formula	system	method	net Bader charge on the adsorbate [e]	work function change on adsorption [eV]	highest harmonic wavenumber of the adsorbate [cm-1]
CH2 adsorbed on Mo(110) with an I precoverage of 6.2 nm⁻²	A = 1.12 nm²	rev-vdW-DF2	-0.76	-0.05	3000